Calculated properties

formula; space group; method; reflectance (450 nm) [%]; reflectance (550 nm) [%]; reflectance (633 nm) [%]; reflectance (650 nm) [%]
Sr₂Au₆Al₃; R3̄c; r2SCAN; 52; 60; 62; 63
Ag5AuTe6; C2/m; r²SCAN+rVV10; 21; 56; 80; 82
Ti5Ni4P4; I4/m; r2SCAN; 48; 46; 50; 51
Ni₂Zn₃Si; Fd3̄m; r2SCAN; 58; 61; 58; 58
Zr₄NbZn₃; P4/mmm; r2SCAN; 53; 54; 53; 52
HfTiMnRu; F-43m; r2SCAN; 51; 51; 50; 52
Hf₆CO; C2/m; r2SCAN; 49; 52; 52; 53
Ca2AgAu3Sn4; P-4m2; r2SCAN; 49; 46; 45; 48
Ca₂Cu₄GeP₃; P4̄m2; r2SCAN; 37; 35; 42; 45
La4BiSb2Se; P2/m; r²SCAN+rVV10; 35; 34; 35; 35
BaMg₄Cu; Pmma; r2SCAN; 69; 70; 68; 69
Ta₃Nb₃Rh₂; Pmm2; r2SCAN; 66; 66; 65; 66